crystal & symmetry & experiment & theory & remark & Tb spin moment [μ_B] \\
\hline
hcp Tb & P63/mmc & ordered moment 9.5 μB (hcp, for Tb, neutron diffraction) & r2SCAN+D4 & 4f moments left out & 0.22 \\